Computed values

Measurements on BeTe (F-43m) find a smallest direct gap of 4.1 eV (298 K). We ran HSEsol on wurtzite BeTe (P63mc) and found that its calculated E_g^dir is 3.446 eV.

We ran PBE on Sc₂SnHfO₆ (No. 148) (at 3 GPa) and found that its atomic volume is 13.9 Å^3/atom.

When GaAl₂Sb₂As (No. 44) (+1.5% biaxial strain in the (001) plane, other dimensions held) is calculated with PBE, the strain energy E_s is 4.218 meV per atom and the ⟨σ_∥⟩ (tension positive) is 1.685 GPa.

When Nb₂Mo₂Se₅S (No. 6) (+1.6% biaxial strain in the (001) plane) is calculated with GFN1-xTB (tight binding), the calculated band gap is 0.00 eV.

We ran r²SCAN on MnFePt₆ (No. 123) (+1.5% uniaxial strain along [110], other dimensions held) and found that its average nearest-neighbor distance is 2.751 Å, its d_min(Pt–first shell) is 2.750 Å and its maximum first-shell Pt–neighbour separation r_max is 2.796 Å.

When a sheet of Sb2STe2 (+1.2% biaxial strain in its plane) is calculated with PBE, the conduction-band effective mass is 0.14 mₑ.

We ran PBE on ScNbO₄ (No. 65) (+3.6% shear strain between [100] and [001]) and found that its conduction-band effective mass is 0.84 mₑ.

We ran PBEsol on BeSeO4 (I-4) (on the lattice of BeSO4) and found that its C33 is 79.90 GPa, its C44 is 36.09 GPa, its Voigt-Reuss-Hill Poisson ratio ν_VRH is 0.233, its polycrystalline longitudinal sound velocity is 4.725 km s⁻¹, its transverse wave speed c_T in a polycrystalline solid is 2.788 km s⁻¹ and its Debye temperature (elastic) is 403.1 K.

When Cd₃CSe (No. 47) is calculated with MACE-MPA-0 (machine-learned potential) (remark: doubtful: it relaxed to a cell whose proportions differ from the given one's by over 8%), the atomic volume is 21.5 Å^3/atom.

When Pb₂ZrTiO₆ (No. 99) is calculated with PBEsol, the calculated E_g^dir is 2.805 eV.

We ran PET-OMat-S (machine-learned potential) on Zn₂HgTe₃ (No. 119) and found that its lowest optical phonon frequency at Γ (imaginary shown as negative) is 30.16 cm^-1.

We ran PW91 on LuNi₂B₂C (No. 139) and found that its atomic volume is 10.6 Å^3/atom.